{"formula": "TiVAl", "sg": "I4mm", "xc": "r2SCAN", "electronic density of states near the Fermi level (within about 0.2 eV) [states/eV per atom]": 0.733, "mean Fermi velocity ⟨v_F⟩ [10⁵ m/s]": 2.400, "spin polarisation near the Fermi level [%]": -23.96, "maximum site-projected spin moment [μ_B]": 1.689}
{"formula": "Ru₂CoSi", "sg": "F4̄3m", "xc": "HSE06", "electronic density of states near the Fermi level (within about 0.2 eV) [states/eV per atom]": 0.266, "spin polarisation near the Fermi level [%]": 38.53, "maximum site-projected spin moment [μ_B]": 2.103}
{"formula": "SnMo₂S₂Se₄", "sg": "P3m1", "xc": "r²SCAN+rVV10", "electronic density of states near the Fermi level (within about 0.2 eV) [states/eV per atom]": 0.254}
{"formula": "Ti₃RuZn₂", "sg": "P4/mmm", "case": "uniaxial ε_[001] = +3%, ε_⊥ = 0", "xc": "PBEsol", "electronic density of states near the Fermi level (within about 0.2 eV) [states/eV per atom]": 0.494, "E_strain [meV atom⁻¹]": 6.041, "σ (uniaxial, tension positive) [GPa]": 4.785}
{"formula": "Li₂RhGa", "sg": "F4̄3m", "case": "(001) biaxial strain, ε = +2.4%", "xc": "PBEsol", "electronic density of states near the Fermi level (within about 0.2 eV) [states/eV per atom]": 0.337, "mean Fermi velocity ⟨v_F⟩ [10⁵ m/s]": 7.493, "mean in-plane normal stress in the tension-positive convention [GPa]": 2.411}
{"formula": "Zr3STe5", "sg": "P3m1", "xc": "HSE06+D3(BJ)", "electronic density of states near the Fermi level (within about 0.2 eV) [states/eV per atom]": 0.154}
{"formula": "MnRh2In", "sg": "P4/mmm", "case": "+2% biaxial strain in the (001) plane", "xc": "WC", "electronic density of states near the Fermi level (within about 0.2 eV) [states/eV per atom]": 0.736, "mean Fermi velocity ⟨v_F⟩ [10⁵ m/s]": 2.383, "spin polarisation near the Fermi level [%]": 63.75, "maximum site-projected spin moment [μ_B]": 3.697}
{"formula": "Tb₂O₃", "sg": "P3̄m1", "xc": "PBEsol+SOC", "electronic density of states near the Fermi level (within about 0.2 eV) [states/eV per atom]": 2.619, "maximum site-projected spin moment [μ_B]": 5.750, "largest absolute orbital contribution to an atom's magnetic moment [μ_B]": 1.614}
{"formula": "InZrSc₅Sn", "sg": "Amm2", "xc": "r²SCAN+rVV10", "electronic density of states near the Fermi level (within about 0.2 eV) [states/eV per atom]": 1.502}
{"formula": "ZrTi2MoZn2", "sg": "Cmmm", "xc": "LDA", "electronic density of states near the Fermi level (within about 0.2 eV) [states/eV per atom]": 0.898}
{"formula": "RuCo₂NiAl₄", "sg": "P4/mmm", "xc": "HSE06", "electronic density of states near the Fermi level (within about 0.2 eV) [states/eV per atom]": 0.218, "spin polarisation near the Fermi level [%]": 10.37, "maximum site-projected spin moment [μ_B]": 1.262}
{"formula": "MgRhCuZn", "sg": "Pmmm", "xc": "LDA (VWN)", "electronic density of states near the Fermi level (within about 0.2 eV) [states/eV per atom]": 0.275, "mean Fermi velocity ⟨v_F⟩ [10⁵ m/s]": 6.534}
{"formula": "Mn₂IrCo₂PdGa₂", "sg": "P4̄m2", "case": "external pressure of 2 GPa", "xc": "TASK", "electronic density of states near the Fermi level (within about 0.2 eV) [states/eV per atom]": 0.406, "spin polarisation near the Fermi level [%]": -20.74, "maximum site-projected spin moment [μ_B]": 3.795}
{"formula": "LaCe₅IrSe₂", "sg": "Amm2", "xc": "r2SCAN", "electronic density of states near the Fermi level (within about 0.2 eV) [states/eV per atom]": 2.297}
{"formula": "Pt5Cu3", "sg": "P4/mmm", "xc": "optB88-vdW", "electronic density of states near the Fermi level (within about 0.2 eV) [states/eV per atom]": 1.240}
{"formula": "ZrNi₂Si₂", "sg": "I4/mmm", "case": "+6.75% shear, axes [100] and [001]", "xc": "r²SCAN+rVV10", "electronic density of states near the Fermi level (within about 0.2 eV) [states/eV per atom]": 0.541, "E_strain [meV atom⁻¹]": 20.66, "shear stress σ_s [GPa]": 7.277}
{"formula": "Mn₆Ga₂C", "sg": "Fm3̄m", "xc": "PBEsol+SOC", "electronic density of states near the Fermi level (within about 0.2 eV) [states/eV per atom]": 0.650, "maximum site-projected spin moment [μ_B]": 1.922, "largest absolute orbital contribution to an atom's magnetic moment [μ_B]": 0.023}
{"formula": "delta′-NbN", "case": "+3% [112̄0] uniaxial strain", "xc": "optB88-vdW", "electronic density of states near the Fermi level (within about 0.2 eV) [states/eV per atom]": 0.222, "mean Fermi velocity ⟨v_F⟩ [10⁵ m/s]": 4.417, "E_strain [meV atom⁻¹]": 13.91, "σ (uniaxial, tension positive) [GPa]": 13.33}
{"formula": "ordered NaSi₀.₇₅Ge₀.₂₅", "sg": "Pmm2", "xc": "WC", "electronic density of states near the Fermi level (within about 0.2 eV) [states/eV per atom]": 0.262}
{"formula": "Pt₇Pb", "sg": "Fm3̄m", "case": "(110) biaxial strain, ε = +2%", "xc": "MS-B86bl", "remark": "doubtful: the average over energy may be far from the value at the Fermi level itself, and can even change the other way", "electronic density of states near the Fermi level (within about 0.2 eV) [states/eV per atom]": 1.146}
{"formula": "Hf₂FeCu", "sg": "P4/mmm", "xc": "r2SCAN", "electronic density of states near the Fermi level (within about 0.2 eV) [states/eV per atom]": 0.607, "mean Fermi velocity ⟨v_F⟩ [10⁵ m/s]": 3.592, "polycrystalline shear modulus in the Voigt-Reuss-Hill approximation [GPa]": 65.16, "VRH-averaged elastic modulus E [GPa]": 171.9, "C11 [GPa]": 260.0, "C12 [GPa]": 100.5}
{"formula": "In₃Se₄", "sg": "R3̄m", "case": "external pressure of 1 GPa", "xc": "HSE06+D3(BJ)", "electronic density of states near the Fermi level (within about 0.2 eV) [states/eV per atom]": 0.146}
{"formula": "MnAu2Ga", "sg": "Fm-3m", "xc": "AM05", "electronic density of states near the Fermi level (within about 0.2 eV) [states/eV per atom]": 0.425, "mean Fermi velocity ⟨v_F⟩ [10⁵ m/s]": 7.678, "spin polarisation near the Fermi level [%]": -21.88, "maximum site-projected spin moment [μ_B]": 3.863}
{"formula": "V₅Mo₃", "sg": "P4/mmm", "case": "+2.4% [001] uniaxial strain", "xc": "r2SCAN", "electronic density of states near the Fermi level (within about 0.2 eV) [states/eV per atom]": 1.065, "E_strain [meV atom⁻¹]": 5.647, "σ (uniaxial, tension positive) [GPa]": 5.518}
{"formula": "RuSb", "sg": "Pnma", "xc": "revTPSS", "electronic density of states near the Fermi level (within about 0.2 eV) [states/eV per atom]": 0.932}
{"formula": "Ir₃Co₄", "sg": "R3m", "case": "+2% [11̄00] uniaxial strain", "xc": "HSEsol", "electronic density of states near the Fermi level (within about 0.2 eV) [states/eV per atom]": 0.418, "spin polarisation near the Fermi level [%]": -13.61, "maximum site-projected spin moment [μ_B]": 2.202}
{"formula": "In₃AlNSb₃", "sg": "P3m1", "xc": "PBEsol", "electronic density of states near the Fermi level (within about 0.2 eV) [states/eV per atom]": 0.198}
{"formula": "MnPtNi₄", "sg": "Cmmm", "xc": "r2SCAN", "electronic density of states near the Fermi level (within about 0.2 eV) [states/eV per atom]": 0.714, "spin polarisation near the Fermi level [%]": -50.17, "maximum site-projected spin moment [μ_B]": 3.794}
{"formula": "Mg₂NiCd", "sg": "Fm3̄m", "case": "with the lattice vectors of Mg₂NiCu", "xc": "AM05", "electronic density of states near the Fermi level (within about 0.2 eV) [states/eV per atom]": 0.347, "mean Fermi velocity ⟨v_F⟩ [10⁵ m/s]": 9.109, "maximum site-projected spin moment [μ_B]": 0.000}
{"formula": "Ru₂CoAgAl₆", "sg": "Amm2", "case": "external pressure of 20 GPa", "xc": "MS1", "electronic density of states near the Fermi level (within about 0.2 eV) [states/eV per atom]": 0.326}
{"formula": "Cr₄Zn₂CP", "sg": "P3̄m1", "xc": "BLYP", "electronic density of states near the Fermi level (within about 0.2 eV) [states/eV per atom]": 0.987, "spin polarisation near the Fermi level [%]": 0.77}
{"formula": "TaPCl", "sg": "Cm", "xc": "r²SCAN+D3(BJ)", "electronic density of states near the Fermi level (within about 0.2 eV) [states/eV per atom]": 0.268}